DFT results

Rb6UMo4O18 in C2/c
functional: r²SCAN
m_h* (∥ c): 9.3 mₑ
hole mass along the b-axis: 10 mₑ
effective hole mass m_h along the reciprocal axis a*: 15 mₑ

Mg2Ag3Al in Cmmm
functional: r²SCAN
formation energy from the elements: -0.17 eV atom⁻¹